Simulation summary

With r2SCAN+U, we obtain for AcFNiO2 (I4/mcm, #140) an atomic volume of 13 Å³ per atom.